Computed values

MnP-type NiSi (110) twin boundary with C in place of Si, 2.94 solute atoms/nm²; PBEsol + Landauer transport (remark: the same calculation in r2SCAN missed its lab check on pure metals' clean boundaries); specific resistance added to the clean boundary's 0.73 fΩ m²; specific resistance 1.87 fΩ m²; mean electron reflection probability 53.6 %; Landauer conductance per area 0.2858 ×10¹⁵ S/m²
6.25 cat.% Ge-doped tetragonal Hf$_{0.5}$Zr$_{0.5}$O$_2$ (P42/nmc) with 3.12% uncompensated O vacancies per O site, fully relaxed Hf$_{15}$Zr$_{15}$Ge$_2$O$_{62}$ supercell, one special quasi-random structure; LDA (remark: the same calculation in r2SCAN+rVV10 missed its lab check); energy relative to the polar Pca21 phase -4.6 meV per formula unit
gas-phase EI fragmentation AgCl(N$_2$) + e⁻ → [Ag(N$_2$)]⁺ + Cl + 2e⁻; r²SCAN-D4//ωB97X-D3(BJ) (remark: not checked against measurements); thermochemical threshold energy at 0 K 10.95 eV
clean C54 TiSi$_2$(001) surface, Cl atom (bonded to Si; one of 2 alike) of intact adsorbed SiCl4, surface coverage 0.64 nm⁻²; r²SCAN on r²SCAN+rVV10 geometries (remark: the thin slab distorts; the surface is metastable, as it has a lower form; at best metastable, as a reacted form is lower; a charge-transfer final state, so the main line may lie higher); Bader charge of Cl (with the core hole, counting its charge) -0.13 e; adsorbate's gain of Bader electrons with the core hole (which overstates the charge transfer) 0.90
germanium dangling bond with two Ge neighbors and one O neighbor, near the interface between Ge(001) and HfO$_2$, 0.4 Å into the Ge from interface 2, the lower (001) face of Ge against HfO2, total charge +1, reaction: Ge-H + H in a bond of the channel → bare Ge + H2; r²SCAN (remark: one path at one site in one model; an end point may not be fully relaxed; may include a change elsewhere in the stack; not checked against measurements); energy of the initial state relative to the neutral dangling bond alone, H2 in the gas and a hole at the valence edge of Ge 0.34 eV
bare TiN(100), C atom (in C8H10O2Ru; bonded to 3 H and C; 5.6 Å above the adsorbate-free surface's top heavy atom) of the adsorbed product of the step Ru(dmbd)(CO)3 → Ru(dmbd)(CO)2* + CO* (dmbd = 2,3-dimethylbutadiene), coverage 0.86 per nm²; r²SCAN on r²SCAN+rVV10 geometries (remark: the product may have lower forms; the hole is probably overscreened in this small cell; a charge-transfer final state, so the main line may lie higher); Bader charge of C (with the core hole, counting its charge) -1.11 e; adsorbate's gain of Bader electrons with the core hole (which overstates the charge transfer) 0.68
amorphous Ga$_2$O$_3$, Ga atom (neighbours O at 1.86, 1.90 and 1.92 Å; H at 1.58 Å; nearest metal Ga at 3.02 Å; 1.58 Å from the defect) at an O vacancy holding one H (charge 0; as H on metal; the missing O was bonded to 3 Ga; nearest metals Ga at 1.9 Å, Ga at 2.0 Å, Ga at 2.4 Å, Ga at 3.4 Å and Ga at 3.6 Å); r²SCAN (remark: a learned potential made the glass; it may ionize in a larger cell; this form is never the stable one in HSE06); net s spin on the atom (in its PAW sphere) 0.056 electrons; net p spin on the atom (in its PAW sphere) 0.032 electrons; net d spin on the atom (in its PAW sphere) -0.001 electrons
α-cristobalite SiO$_2$(101) with a single-silanol density of 4.9 nm⁻², band of the O-H stretch of hydrogen-bonded OH bonded to Si (one mode per cell) at the reacting site after the step O-H* + InMe3 → O-InMe2* + CH4, cell area 1.6 nm²; PBEsol (remark: the product may have lower forms); mean length of the stretching bonds 1.000 Å
the transition state for diffusion of H into the Pd(111) surface, 1.7 H atoms/nm², between its most stable site on the surface and that up to 2.15 Å deep; rev-vdW-DF2; vibrational frequency of H in the fixed host (lower of two modes across the path) 1264 cm⁻¹; vibrational frequency of H in the fixed host (higher of two modes across the path) 1266 cm⁻¹
C [Fd-3m], W in an interstitial position ($\mathrm{W_{i}}$), defect charge q = 0, n$_{def}$ = 1 × 10^20 cm^-3, T = 300 K, RTA solution; PBEsol (partly with r²SCAN force constants) + T-matrix and Boltzmann transport (remark: the same calculation in r2SCAN missed its lab check; from a small supercell, whose images affect the defect strongly); phonon frequency (below which 50% of the heat is carried) 12 THz; phonon mean free path (below which 50% of the heat is carried) 110 nm
pair of neutral Co and In atoms in vacuum, lowest-energy electronic solution found, vs. two non-interacting atoms; scalar-relativistic LDA (remark: not checked against measurements); interaction energy (1.3 Å apart) 36.47 eV; interaction energy (1.4 Å apart) 22.29 eV; interaction energy (1.5 Å apart) 13.36 eV; interaction energy (1.6 Å apart) 7.667 eV; interaction energy (1.8 Å apart) 1.124 eV; interaction energy (2 Å apart) -1.418 eV
HfF$_4$(100), reaction HfI2* + F* + HI(g) → HfI3* + HF(g) at a top Hf atom (originally bonded to 6 F), 1.52 nm² surface cell; RPBE//r²SCAN+rVV10 (remark: not checked against measurements; a state may be metastable); reaction energy of the ligand's uptake 1.22 eV
amorphous gallium-zinc oxide (2:1 Ga:Zn), Zn atom (bonded to 4 O; 3.04 Å from the defect) at an O vacancy (charge +2; the missing O was bonded to 1 Ga and 2 Zn; nearest metals Ga at 1.9 Å, Zn at 2.9 Å, Ga at 2.9 Å, Zn at 3.0 Å and Zn at 3.1 Å); r²SCAN (remark: such values missed their lab check; a learned potential made the glass); quadrupole coupling C_Q of ⁶⁷Zn 25.5 MHz; field-gradient asymmetry η 0.24
adsorbed AlH$_3$Cl on Al/Co-terminated CoAl(110); rev-vdW-DF2; net Bader charge on the adsorbate -0.21 e; work function change on adsorption (one adsorbate per 0.91 nm²) 0.29 eV; highest harmonic wavenumber of the adsorbate 1886 cm-1
Si adatom on Mo/Si-terminated A15 Mo3Si(100), without reconstruction, thermodynamically most stable termination; RPBE (remark: the same calculation in r2SCAN missed its lab check on pure metals' adatoms); migration barrier (along the faster of two perpendicular surface axes) 0.52 eV; activation energy of diffusion, formation plus migration (along the faster of two perpendicular surface axes, stoichiometric crystal at 300 °C) 1.18 eV; migration barrier (along the slower of two perpendicular surface axes) 0.52 eV; activation energy of diffusion, formation plus migration (along the slower of two perpendicular surface axes, stoichiometric crystal at 300 °C) 1.18 eV
Cu(110) slab, initially bare, with I surface coverage of 8.4 atoms per square nanometre, removal of one surface atom as Cu(g), 0.72 nm² surface cell; rev-vdW-DF2//r²SCAN+rVV10 (remark: not checked against measurements; a rebuilt layer, which a real surface needn't reach; an upper bound); removal energy (at the easiest site found, with any ligands taken from the surface) 3.76 eV
In2O3 (Ia-3) with Ti on 3.12% of the In sites (9.5×10²⁰ cm⁻³), periodic array of neutral dopants, site beside 6 O, at the undoped r2SCAN lattice, site symmetry 2, no spin-orbit coupling; TASK on r²SCAN geometries (remark: the same calculation in HSE06 missed its lab check; another form is close in energy, and other methods may prefer it); calculated change in the band gap on doping (between the host-like band edges) 0.035 eV
CH$_3$C(CH$_3$)CHC(CH$_3$)CH$_3$/Ru(10-15) adsorption system; rev-vdW-DF2; shortest bond from adsorbate C to surface Ru 2.14 Å; longest C-C bond length within the adsorbate 1.52 Å
single Sn interstitial in amorphous SiOₓ, x = 1.5, charge state 0, ground-state site in each structural model, averaged over models; r²SCAN+rVV10 on r²SCAN geometries (remark: not checked against measurements; the glass is a bond-switching model); solution energy (against bulk Sn) 2.24 eV; solution energy (against a free Sn atom) -1.15 eV
amorphous InGaZnO$_4$ with a surface OH density of 6.9 nm⁻², reaction O-H* + SnMe4 → O-SnMe3* + CH4 (first ligand exchange), 1.16 nm² supercell; r²SCAN+rVV10 (remark: this method missed its lab check on barriers; one patch of a glass that a learned potential made); activation barrier (from the adsorbed state) 1.11 eV; transition-state energy (relative to the separated reactants) 0.39 eV; reverse barrier (from the adsorbed products) 1.81 eV; overall barrier (largest rise from any state to a later one, desorption included) 1.11 eV
gaseous 2,3-dimethyl-1,3-butadiene (dmbd), C atom (bonded to 3 H and C; one of 2 alike), isolated molecule; r²SCAN+rVV10; bond length C-H 1.09 Å; bond length C-C 1.50 Å
gaseous HfI4 in the saturated vapor over solid HfI4, crystallizing as chains in C2/c, with Z = 4 for the primitive cell; r²SCAN+rVV10//rev-vdW-DF2 (remark: the same calculation in rev-vdW-DF2 missed its lab check on differences between like compounds; melting and decomposition are ignored; the crystal's vibrations may need more k-points); mole fraction (at the temperature where the vapor pressure is 1 Torr) 1
amorphous indium-zinc oxide (1:3 In:Zn), Zn atom (bonded to 4 O; to 5 O without the defect; 2.66 Å from the defect) at an O vacancy holding one H (charge -1; as H on metal; the missing O was bonded to 3 In and 1 Zn; nearest metals In at 1.7 Å, Zn at 2.0 Å, Zn at 2.2 Å, Zn at 2.7 Å and Zn at 3.0 Å); HSE06 on r²SCAN geometries (remark: such values missed their lab check; a learned potential made the glass; it may ionize in a larger cell; metals trap two of the electrons, and in HSE06 such forms are almost never as stable as charge +1); quadrupole coupling C_Q of ⁶⁷Zn 14.8 MHz
a-Si$_3$N$_4$ slab terminated by NH$_2$ (4.3 nm⁻²) and NH (4.3 nm⁻²), reaction Mo(CO)6 → MoC6O6(NH2)* (in which the surface's Si-N bond parts, with what it took from the surface in brackets) at a full inhibitor layer of acetylacetone (enol) (bound by Hacac + NH2* → C5H7O2* + NH3; 3.4 per nm²), less one molecule per cell,, 1.16 nm² supercell; optB88-vdW//r²SCAN+rVV10 (remark: not checked against measurements; an unconfirmed saddle; its edge-sharing tetrahedra may be unusually reactive; one patch of a glass that a learned potential made; the slab has a lower form); transition-state energy (relative to the separated reactants) 0.81 eV; activation barrier (from the adsorbed state) 1.70 eV; shift of the transition-state energy by the inhibitor (inhibited less uninhibited surface, each at its best site) -0.09 eV
Al [Fm-3m], Al-site Cu impurity at the edge dislocation (b = 1/2⟨110⟩), b = 1/2⟨110⟩, line direction ⟨112⟩, slip plane (111), defect spacing of 9.8 Å along the line; r²SCAN on PBEsol geometries (remark: this method missed its lab check); binding energy to the dislocation (positive if they attract) 0.23 eV
Ta-doped Σ5 (310)[001] symmetric tilt grain boundary of bcc Mo, one segregated atom for every 0.78 nm² of boundary; r²SCAN (remark: only its sign was checked against measurements); Rice-Wang change in the work of separation per solute atom (negative if embrittling) (solute left where the cleavage finds it) 0.12 eV; change in the work of separation per area (solute left where the cleavage finds it) 0.02 J/m²
gaseous CoOI2, name: diiodooxocobalt; r²SCAN-D4//ωB97X-D3(BJ) (remark: not checked against measurements; a ground state's spin is unsure; an electronic state is unsure; not a one-electron transition, so may not be a spectrum's first strong band; probably a little low, as the bonds to iodine come out too short); vertical electron affinity 3.39 eV
the gas-phase dissociative electron attachment e⁻ + AlMe3(CO) → AlMe3⁻ + CO; PBE0-D3(BJ)//ωB97X-D3(BJ) (remark: not checked against measurements); thermochemical threshold energy at 0 K 0.35 eV
In-doped anatase TiO$_2$ with 2 In substituting for Ti and 1 oxygen vacancy per 8 formula units, space group P1, fully optimized lattice, most stable atomic arrangement found, axes referred to ideal anatase with a ≤ b; r²SCAN+rVV10 (remark: this method missed its lab check; the anatase cell is probably only metastable; the anatase cell is partly reconstructed); soft-mode frequency along a 231 cm-1; soft-mode frequency along b 127 cm-1; soft-mode frequency along c 231 cm-1; soft-mode share of the ionic permittivity along a 0.10; soft-mode share of the ionic permittivity along b 0.20; soft-mode share of the ionic permittivity along c 0.10
c-Si, Pt–As complex ($\mathrm{Pt_{Si}}$–$\mathrm{As_{Si}}$), charge 0, spin 1/2, about Cs symmetry, nucleus: Si with 1 Pt at 2.31 Å and 3 Si at 2.33 to 2.39 Å, 2.31 Å from the atom with the most spin; HSE06 (remark: rough, as it's sensitive to the k-mesh; the isotropic part lacks core polarization); principal ²⁹Si hyperfine value (smallest in size) 15.1 MHz; principal ²⁹Si hyperfine value (middle in size) 15.3 MHz; principal ²⁹Si hyperfine value (largest in size) 16.0 MHz
BP [F-43m], perfect dislocation of pure screw character, Burgers vector 1/2⟨110⟩, line along ⟨110⟩, core structure: shuffle set, in the middle of a six-membered ring, dipole array with cores 16 Å apart; r²SCAN (remark: not checked against measurements); core energy (core radius b) 1.105 eV/Å; line energy (core and elastic parts) 2.000 eV/Å; prelogarithmic elastic factor 0.862 eV/Å; excess volume per unit length 1.4 Å³/Å
thermal MoSi$_2$ ALD on Si-terminated hexagonal MoSi$_2$(10-11) using a MoO$_2$Cl$_2$/Si$_2$H$_6$ pulse sequence, doses: 10 Pa for 2 s then 100 Pa for 10 s, with 5 s purges; a mean-field microkinetic model on optB88-vdW//rev-vdW-DF2 (worse than guessing on published processes) (remark: this model missed its lab check; some by-products' volatility is assumed; saturation is unsure, as dense layers rebuild the surface; no growth of MoSi2, with solid SiO2 favoured; that may be false, as this functional puts deposition too far uphill); net Mo growth per cycle (400 °C) 0.00 atoms/nm²; net Si growth per cycle (400 °C) 0.00 atoms/nm²